Simulation summary

compound & symmetry & case & theory & remark & result \\
\hline
Cu & Fm-3m & free-standing 0.72 nm thick (100) film, 4 atomic layers, with 7.8 N atoms/nm² adsorbed in an ordered layer on the top face & RPBE on rescaled r2SCAN geometries & this method missed its lab check on elements' work functions & mean work function φ (upper and lower surfaces) 4.39 eV \\
a-InGaZnO (In:Ga:Zn = 1:4:1) & - & H atom (neighbours Zn at 1.72 Å (which has 3 O), In at 1.90 Å (4 O); nearest O at 2.67 and 2.91 Å) at an O vacancy holding one H (charge +1; as H on metal; the missing O was bonded to 1 In and 2 Ga; nearest metals Zn at 2.0 Å, In at 2.3 Å, Ga at 2.7 Å, Ga at 3.1 Å and Ga at 3.4 Å) & HSE06 on r2SCAN geometries & such values missed their lab check, which had only other elements; a learned potential made the glass; includes a lasting rearrangement of the glass & ²H quadrupolar coupling constant (C_Q) 0.053 MHz; EFG asymmetry parameter η 0.46 \\
(2×1) Si(100) with one hydrogen atom chemisorbed on each atom of the surface dimers & - & etch step (*Si)2(*SiH)SnF + HF(g) + H2O(g) → (*Si)2SnF2 + *SiH2 + H2O(g) (HF breaking the Sn-Si dimer bond, with H2O as the proton's relay; Sn in place of the reacting Si atom), periodic slab with a lateral area of 1.18 nm² & r2SCAN+rVV10 & - & bond length d_Sn–F in the product for the bond formed in the reaction 1.94 Å; bond length d_Si–H in the product for the bond formed in the reaction 1.49 Å \\
bare tungsten(110) & - & reaction Hf(NMe2)4 → C8H23HfN4* + H* (by C-H scission; Hf(NMe2)4 = tetrakis(dimethylamido)hafnium) at a full inhibitor layer of 1,3-diisopropylimidazol-2-ylidene (bound by IiPr → C9H15N2* + ½ H2; 1.3 per nm²), less one molecule per cell,, supercell area 1.48 nm², p$_{gas}$ = 10 Pa & transition-state theory on r2SCAN+rVV10 & not checked against measurements; an unconfirmed saddle; with estimated vibrations & log₁₀ of the net reaction rate per surface site (s⁻¹) at 150 °C, side reactions ignored 4.1; log₁₀ of the net reaction rate per surface site (s⁻¹) at 250 °C, side reactions ignored 4.1; log₁₀ of the net reaction rate per surface site (s⁻¹) at 350 °C, side reactions ignored 4.0 \\
Mo((CH3)3CN)Cl2 adsorbed on Mo(110) & - & - & rev-vdW-DF2 & a bond is so stretched that an adsorbate may be little more than its pieces; some starts fell apart, so it may be short-lived & sum of net atomic Bader charges over the adsorbate -1.52 e; work function shift on adsorption at 1 adsorbate per 1.12 nm² -0.98 eV; harmonic ν$_{max}$ of the adsorbate 3000 1/cm \\
reaction Rh(PF3)* → Rh* + PF3* on Si-terminated MnP-type RhSi(011) (axes b < a < c) & - & - & RPBE//rev-vdW-DF2 & - & forward activation barrier from the adsorbed reactant 1.65 eV \\
unsupported (101) nanosheet comprising 8 cationic layers of orthorhombic Pca21-ZrO$_{2}$ & - & unpassivated film, in-plane lattice biaxially strained by +1.5%, c is the polar axis & one-shot HSE06 on r2SCAN+rVV10 orbitals and geometries & not checked against measurements & excess energy of the equally strained parent bulk over the zero-strain bulk monoclinic polymorph (P21/c) 81.5 meV per cation \\
gas-phase reaction WF2(OH)4 → WF2(OH)3 + OH & - & - & ωB97M(2)//PBE0-D3(BJ) & not checked against measurements & bond dissociation energy at 298 K (as an enthalpy) 355.2 kJ mol⁻¹ \\